DFT results

According to HSE06+D3(BJ), CBrN in I4mm, #107 has a theoretical Eg (direct) of 6.491 eV.